First-principles data

Q: What does hybrid DFT (HSE06) give for interstitial O near the interface of SiO2 on the polar faces of GaN (0.2 Å into the GaN from interface 1, the Ga face, (0001), of GaN against SiO2, bonded to 2 Ga + 1 N at charge +2, bonded to 3 Ga at charge -2) (remark: one site in one model; shallow levels aren't counted)?
A: The charge state with minimum formation energy at the GaN VBM is 1 e and the charge state with the lowest formation energy for E<sub>F</sub> at the CBM of GaN is -2 e.